r2SCAN run on interstitial N at the coincidence interface of tetragonal WSi2(110) with N-terminated TiN(111), one solute atom per 0.71 nm², matched at 4:9 surface cells, rotated by 0.2°, TiN strained by 1.2% and 0.4% (remark: not checked against measurements; an idealized interface, with no sites tried inside the TiN; the fracture surfaces are metastable) finished: free-surface segregation energy from an interstitial site in bulk WSi2 (negative if bound) (solute on the WSi2 fracture surface) = -4.22 eV
r2SCAN run on interstitial B at the tetragonal WSi2(110)/Si-terminated 3C-SiC(111) coincidence interface, Γ = 1/0.71 atoms/nm², 4:9 interface supercell, twisted by 0.2°, SiC lattice strained -1.7% and -2.5% (remark: not checked against measurements; an idealized interface, with no sites tried inside the SiC) finished: free-surface segregation energy from an interstitial site in bulk WSi2 (negative if bound) (solute on the WSi2 fracture surface) = -2.82 eV
r2SCAN run on interstitial F at the WSi2(110)/TaN(0001) coincidence interface (tetragonal WSi2, Ta-terminated WC-type TaN), Γ = 1/0.71 atoms/nm², 4:9 interface supercell, twisted by 0.2°, TaN lattice strained 3.1% and 2.3% (remark: not checked against measurements; an idealized interface, with no sites tried inside the TaN; the host has moments that may be an artifact; the conductor would break within itself first) finished: free-surface segregation energy from an interstitial site in bulk WSi2 (negative if bound) (solute on the WSi2 fracture surface) = -7.09 eV